Simulation summary

| Crystal | Symmetry | Case | Functional | Remark | Substitutional energy [eV] |
|---|---|---|---|---|---|
| calcium orthotellurate (Ca3TeO6) | P21/c | oxygen-site hydrogen (site 2 of 3), 1 in 24 | GGA-PBEsol | - | 4.44 |
| B4 magnesium selenide | - | selenium-site bismuth, 1 in 36 | MACE-MPA-0 (machine-learned potential) | - | 3.36 |
| delafossite CuInO2 | R-3m | Zn substituting for In, 1 in 7 | HSE | doubtful: it includes the strain energy of another functional's geometry | 1.54 |
| Ga6AlAs4Sb3 | P1 | Sn substituting for As (site 2 of 4), 1 in 8 | BEEF-vdW | doubtful: it includes the strain energy of another functional's geometry | 1.12 |
| intermetallic Fe6GaAl | P4/mmm | aluminum-site lead, 1 in 4 | r²SCAN | - | 2.51 |
| strontium vanadium cobalt phosphide SrVCoP2 | I-4m2 | cobalt-site manganese, 1 in 5 | HSE | doubtful | -0.10 |
| K2 Pb1 Se1 Te1 | P-1 | lead-site gold, 1 in 6 | DFT-LDA | doubtful: it includes the strain energy of another functional's geometry | 1.08 |
| intermetallic Ti5RhPd4 | P4/mmm | titanium-site hafnium (site 3 of 3), 1 in 20 | PET-OMat-S (machine-learned potential) | - | 0.00 |